Computed values

Within PBEsol, a manganese dopant on a platinum site in PtTe [P63/mmc] (1 in 16) is found to have an electronic density of states near the Fermi level (within about 0.4 eV) of 0.539 states/eV per atom, a spin polarization near the Fermi level of -2.22 %, a M_tot per cell of 3.902 μ_B and a maximum atom-resolved spin moment of 3.575 μ_B.

Within PBEsol, Na substituting for Ti in γ-TiAl [P4/mmm] (1 in 16) is found to have an electronic density of states near the Fermi level (within about 0.4 eV) of 0.889 states/eV per atom.

Within r2SCAN+rVV10, a nickel dopant on a gallium site in MAX-phase GaTi2N (1 in 8) is found to have an electronic density of states near the Fermi level (within about 0.4 eV) of 0.421 states/eV per atom.

Within HSE06, a neutral C vacancy (next to 1 Mo, 4 Ti and 1 V) in Ti6VMoC4 [R3m] (24-atom cell) is found to have an electronic density of states near the Fermi level (within about 0.4 eV) of 0.514 states/eV per atom.

Ti5Ge2Si [Fmmm] was studied in r2SCAN, where its electronic density of states near the Fermi level (within about 0.4 eV) equals 1.011 states/eV per atom.

Within HSE06, a platinum dopant on a nickel site in gamma′-AlNi3 [Pm-3m] (1 in 24) is found to have an electronic density of states near the Fermi level (within about 0.4 eV) of 0.228 states/eV per atom, a spin polarization near the Fermi level of -1.15 %, a M_tot per cell of 9.642 μ_B and a maximum atom-resolved spin moment of 0.583 μ_B.

Within HSE03, Cu substituting for Rh in NbRh [P4/mmm] (1 in 16) is found to have an electronic density of states near the Fermi level (within about 0.4 eV) of 0.719 states/eV per atom.

Within r2SCAN, ZnY3 [P4/mmm] is found to have an electronic density of states near the Fermi level (within about 0.4 eV) of 1.204 states/eV per atom.